Computed values

Crystal; Space group; Case; Functional; Remark; Result
zinc-blende SiGe; No. 216; interstitial germanium (Ge_i), an ordered alloy, charge 0, atom: Ge with 4 Si at 2.38 to 2.57 Å and 1 Ge at 2.61 Å, bonded to the defect's own Ge; HSE06 ΔSCF on r²SCAN geometries; "such values missed their lab check; metastable, as the same atoms form a lower defect; one k-point can split like atoms by about 0.3 eV"; Ge 2p binding energy shift with respect to the pristine bulk 0.24 eV
SiO2 on (001) germanium; -; "Ge atom (bonded to 1 O at 1.80 Å, 1 Si at 2.38 Å and 2 Ge at 2.44 to 2.54 Å; 0.6 Å into the Ge from the interface) in a stack"; r²SCAN ΔSCF on HSE06 geometries; "atoms' shifts narrowly missed their lab check; one small model of the interface"; ΔBE(Ge 2p) vs. the mean in the Ge interior 0.34 eV